surface reaction CH$_2$N(CH$_2$)CHC* → CH$_2$N(CH)CHC* + H* on the Ni-terminated δ-Ni$_2$Si(100) surface (axes b < a < c) / optB88-vdW//rev-vdW-DF2 (remark: the same calculation in rev-vdW-DF2 missed its lab check) / E$_{TS}$ − E$_{IS}$, with the adsorbed reactant as initial state 0.86 eV
electron-attachment-induced fragmentation of vapor-phase AlHCl$_2$ into AlHCl⁻ and neutral Cl / PBE0-D3(BJ)//ωB97X-D3(BJ) (remark: not checked against measurements) / minimum energy thermochemically required for the reaction at 0 K 3.43 eV
surface of dried amorphous SiO$_2$, with exposed Si atoms under strain and 1.4 free OH per square nanometre, C atom (bonded to 3 H and N; one of 3 alike) of intact adsorbed NMe3, coverage 0.69 per nm² / r2SCAN+rVV10 (remark: one small patch, and a learned potential made the glass; the surface is metastable, as it has a lower form) / d$_{min}$(C–H) 1.08 Å / longest C-H bond distance 1.09 Å / C-N bond distance 1.49 Å / vertical position with respect to the top non-H surface atom prior to adsorption 1.3 Å
Heusler MgNi$_2$Sn, r2SCAN structure / r2SCAN with spin–orbit coupling + Boltzmann transport with a constant mean free path (remark: the same calculation in r2SCAN missed its lab check) / 295 K Hall concentration (unsigned, from the mean Hall coefficient) 9.90 ×10²² cm⁻³ / Hall-effect mobility at 295 K per nm of carrier mean free path 0.766 cm2/V·s
reduced-density amorphous InGaZnO$_4$ (ρ = 4.75 g cm⁻³), Zn atom (bonded to 4 O at 1.88 to 2.05 Å), defect-free, quenched sample 4 / LAK on r2SCAN geometries (remark: such values missed their lab check; a learned potential made the glass) / ⁶⁷Zn quadrupolar coupling constant C_Q -16.6 MHz
P21/c Hf$_{0.5}$Zr$_{0.5}$O$_2$ with 6.25% of the cations replaced by Mg, charge-balanced by O vacancies at 3.12% site concentration, clamped to the polar phase's (111) plane at +2% biaxial strain, in its own lowest orientation, one quasi-random Hf15Zr15Mg2O62 cell / LDA (remark: not checked against measurements) / mean strain-clamped static permittivity, electronic plus ionic 19.4 / clamped static out-of-plane κ for a long axis about 55° and a 2-fold axis about 55° to the film normal, the normal lying in the obtuse angle 19.0 / mean electronic dielectric constant 5.13 / smallest principal component of the clamped static dielectric tensor 16.9 / intermediate principal value of the clamped static dielectric tensor 19.8 / largest principal static relative permittivity ε^S 21.4
amorphous Ga-Zn-O with Ga:Zn = 1:1, Ga atom (neighbours O at 1.84, 1.85, 1.89 and 1.92 Å; nearest metal Ga at 3.14 Å; 4.67 Å from the defect) at an O vacancy (charge +1; the missing O was bonded to 2 Ga and 1 Zn; nearest metals Ga at 1.9 Å, Zn at 1.9 Å, Ga at 2.5 Å, Zn at 3.0 Å and Ga at 3.4 Å) / HSE06 on r2SCAN geometries (remark: not checked against measurements; a learned potential made the glass; this method's Ga and In couplings were 30 to 70% too small in two measured radicals; the isotropic part lacks core polarization; this form is never the stable one in HSE06) / Ga-69 isotropic HFCC 22.8 MHz / principal hyperfine parameter A$_{ii}$(⁶⁹Ga), smallest by absolute value 20.9 MHz / intermediate-magnitude principal value of the ⁶⁹Ga hyperfine tensor 20.9 MHz / largest-magnitude principal value of the ⁶⁹Ga hyperfine tensor 26.6 MHz
monoclinic HfO$_2$, point defect $\mathrm{N_{O}}$, threefold O site, charge -1, no free-carrier scattering, 1e20 defects/cm³, axes a < b < c / HSE06 (partly with r2SCAN force constants) + T-matrix and Boltzmann transport (remark: the same calculation in r2SCAN missed its lab check on dopants that give free carriers; the defect's scattering is probably a little low; the host's anharmonic force constants fit less well than usual) / lattice thermal conductivity κ$_{lat}$ in the [100] direction at 300 K 13.0 W/mK / lattice contribution to the thermal conductivity along [010] at 300 K 13.9 W/mK / lattice thermal conductivity κ$_L$ along c* at 300 K 11.1 W/mK
H-covered Si(100)-p(2×1) with all dimers doubly occupied (one H per dimer Si), Xe atom (no bond to the surface) of reacted XeF2 (split into Xe (with no bond to the surface) and 2 × F (on Si)), coverage 0.85 per nm² / PBEsol ΔSCF on r2SCAN+rVV10 geometries (remark: its lab check passed, but had no case like this; other products may be lower) / Xe 3d5/2 XPS binding energy referred to the vacuum level of the surface before adsorption and calibrated to a single measured peak 675.11 eV
disordered RuO2 layer on Ru(0001), with 3.8 OH per nm² (a model of ruthenium's native oxide), reaction AcOH → OAc* + H* (by O-H scission; AcOH = acetic acid), 1.57 nm² cell / optB88-vdW//r2SCAN+rVV10 (remark: r2SCAN+rVV10 missed its lab check on barriers; a lower path may exist; its electronic state is in doubt; one patch of a glass that a learned potential made; the saddle may be that of another motion) / E$_{TS}$ − E$_{IS}$, with the adsorbed state as initial state (IS) 0.50 eV / TS energy relative to separated reactants -0.86 eV
Y adatom on freestanding 1H-MoS$_2$ (monolayer) with a triple S-column vacancy around one ring, where it lands / r2SCAN+rVV10 (remark: this method missed its lab check) / normal distance to the central plane of the 2D layer 2.11 Å
homogeneous gas-phase protolytic reaction between SiHCl$_3$ and CH$_3$CH(CH$_3$)OH producing SiCl$_3$OCH(CH$_3$)$_2$ and H$_2$ / transition-state theory with Eckart tunneling on CCSD(T)//ωB97X-D3(BJ) (remark: the same calculation in ωB97M-V missed its lab check on rates) / log10 of the high-pressure-limit rate constant (cm³ molecule⁻¹ s⁻¹) at 100 °C -31.3 / log10 of the high-pressure-limit rate constant (cm³ molecule⁻¹ s⁻¹) at 200 °C -28.1 / log10 of the high-pressure-limit rate constant (cm³ molecule⁻¹ s⁻¹) at 300 °C -26.0 / log10 of the high-pressure-limit rate constant (cm³ molecule⁻¹ s⁻¹) at 400 °C -24.4
one added water molecule (whole or as two hydroxyls) in amorphous In-Ga oxide (In:Ga = 2:1), at a site beside a void where it rests at charge 0 as two hydroxyls, with O bonded to Ga at 2.00 Å, In at 2.18 Å, In at 2.24 Å, and O bonded to In at 2.27 Å, In at 2.27 Å, In at 2.39 Å, Fermi level at the conduction band minimum, against water vapour / r2SCAN (remark: a learned potential made the glass; not checked against measurements, and a related check on crystals missed; without dispersion; one site in one model) / energy required to form the defect in charge state 0 -0.99 eV
loss of one H atom from adsorbed CHOH to the surface, forming COH* and H*, on Si-terminated CoSi$_2$(111) / RPBE//rev-vdW-DF2 / E$_{TS}$ − E$_{IS}$, with the adsorbed reactant as initial state 1.20 eV
InP [F-43m], Cd substituting for In at the (110) antiphase boundary, after sliding sideways from the ideal structure, charge -1 / r2SCAN / Bader charge on Cd at the site closest to the fault plane 0.42 e / d$_{NN}$(Cd), site closest to fault plane 2.543 Å / Bader charge of Cd far from the fault 0.64 e / nearest-neighbor distance of Cd far from the fault 2.558 Å
rutile TiO$_2$ with 2 Ca_Ti and 2 V_O per 8-f.u. cell, lowest arrangement found, stress-free, space group Ima2, the ideal rutile cell's axes a ≤ b / r2SCAN+rVV10 (remark: this method missed its lab check; the rutile cell is probably only metastable; the rutile cell is partly reconstructed; undoped rutile TiO2 comes out much too soft) / frequency of the soft mode polarized along a 264 cm⁻¹ / soft-mode frequency along the b axis 264 cm⁻¹ / polar soft-mode frequency ω$_{SM}$ along c 130 cm⁻¹ / ratio of the soft-mode dielectric strength to the ionic permittivity along a 0.11 / b-axis soft-mode contribution normalized to the b-axis ionic dielectric constant 0.11 / soft-mode share of the c-axis lattice permittivity 0.36
Cl-terminated Si$_{0.75}$Ge$_{0.25}$(001)-(2×1), pseudomorphically strained to Si (−1.0%), reaction H(g) + Cl* → HCl(g) (abstraction by a radical) at a surface Si atom, 2.36 nm² cell / transition-state theory on r2SCAN+rVV10 (remark: this method missed its lab check on barriers; one random arrangement of the alloy) / log10 of the reaction rate per free site in s⁻¹ from the gas at 1 Torr and 400 °C 4.5 / log10 of the reaction rate per free site in s⁻¹ from the gas at 1 Torr and 600 °C 4.9 / log10 of the reaction rate per free site in s⁻¹ from the gas at 1 Torr and 800 °C 5.2 / log10 of the reaction rate per free site in s⁻¹ from the gas at 1 Torr and 1000 °C 5.3
Sc-Nb co-doped m-HfO$_2$ (P21/c), 3.12 cat% Sc and 3.12 cat% Nb, stress-free, one quasi-random Hf30ScNbO64 cell / r2SCAN (remark: not checked against measurements) / mean electronic dielectric constant 4.61
(100)-oriented β-ZrF$_4$ surface, reaction Zr(PMe3)* + 4 F* → Zr vacancy + ZrF4(PMe3)(g) at a top Zr atom (originally bonded to 6 F), 1.54 nm² cell / RPBE//r2SCAN+rVV10 (remark: not checked against measurements) / energy cost of releasing the etch product from the surface into the gas phase 0.72 eV
Cl on O's site in amorphous In-Zn oxide (In:Zn = 1:1), Fermi level at the conduction band minimum, against ½Cl2 and ½O2 / HSE06 (relaxed in HSE06) (remark: a learned potential made the glass; not checked against measurements; the sites that gave a value needn't be typical; some sites trap no further electrons; some of its traps are shallow in r2SCAN, and may ionise in a larger cell) / std. dev. of formation energy over sites, q = -1 0.82 eV
amorphous In-Ga-Zn-O (In:Ga:Zn = 4:1:1), In atom (bonded to 5 O; 2.74 Å from the defect) at interstitial H (charge -1; as a hydroxyl; nearest metals Ga at 2.3 Å, In at 2.4 Å, In at 2.6 Å, Zn at 2.7 Å and In at 2.7 Å) / r2SCAN (remark: not checked against measurements; a learned potential made the glass; metals trap two of the electrons, and in HSE06 such forms are almost never as stable as charge +1; without the cell's charged background, about 0.2 eV higher per unit of positive charge; with the core hole its sign may differ) / initial-state indium 1s core-electron binding energy minus its mean value in the film without defects -0.21 eV / ΔE$_B$(In 1s, initial state) with respect to the same site in the defect-free cell 0.02 eV
zinc-blende SiC, point defect $\mathrm{Fe_{C}}$, charge +2, 2 unpaired electrons, Fe relaxed off the site, like an interstitial beside a vacancy, no free-carrier scattering, 1e20 defects/cm³ / r2SCAN + T-matrix and Boltzmann transport (remark: this method missed its lab check on dopants that give free carriers; the defect's scattering is probably a little low; leaves out scattering by the defect's spin or reorientation; may not be converged in the phonon mesh) / κ$_L$ (300 K, defect IFC perturbation only) 247 W/mK
amorphous In-Ga-Zn-O (In:Ga:Zn = 2:1:3), In atom (bonded to 5 O at 2.03 to 2.19 Å), defect-free, quenched sample 2 / r2SCAN (remark: such values missed their lab check, which had only other elements; a learned potential made the glass) / ¹¹⁵In quadrupolar coupling constant C_Q -327 MHz / electric-field-gradient (EFG) asymmetry η 0.72
layer of atomic F on the Al/Ni-terminated NiAl(110) surface, 10.0 F atoms/nm² / r2SCAN+rVV10 on rescaled rev-vdW-DF2 geometries (remark: the same calculation in rev-vdW-DF2 missed its lab check on pure metals; metastable, as a structure with a displaced host atom lies lower) / mean adsorption energy per F atom (F taken from gaseous HF minus ½ H2, negative if exothermic) -1.18 eV